Computed values

an extra Au atom in amorphous Si2N2O, charge +1, mean over cells' lowest sites by r²SCAN (remark: this method missed its lab check; a learned potential made the glass) -> distance from Au to its nearest atom 2.06 Å